Simulation summary

HfNb3C4 (P-3m1); DFT-r2SCAN; bulk modulus: 293 GPa
Ni2Co3Hf5Li3Ge5 (C2, no. 5); r2SCAN+rVV10; density: 10.17 g/cm³; energy above competing phases: 31 meV/atom; cohesive energy: 5.22 eV/atom
TaCu3Te3Se (R3m, no. 160); r2SCAN+rVV10; volume: 24.9 Å³/atom
ZrHfCa2S6 (P21/c, no. 14); DFT-r2SCAN; net moment: 0.00 μB/atom
HfTi2O3 (P-6); r2SCAN+U with the gap of HSE06, with independent particles; film's extinction coefficient k at 365 nm: 2.40; film's refractive index n at 365 nm: 1.78
InAlSb2 (I-42d), temperature: 300, bands: hse06, carriers: holes, doping: 19; AMSET without the carriers' screening of phonons (r2SCAN's bands fitted to HSE06's, with spin-orbit coupling); rate at which polar phonons scatter holes in the pure crystal at 300 K: 13.3 per ps; Seebeck coefficient with 10¹⁹ holes per cm³ at 300 K by AMSET: 236 μV/K
SrCu10O6 (C222); r2SCAN+U; energy of formation: -0.85 eV/atom
Sn2MgSrO6 (R3, no. 146); DFT-r2SCAN; shear modulus: 64 GPa; Young's modulus: 165 GPa